r2SCAN predicts that KThF4 in Pm has a volume of 15.6 Å3/atom.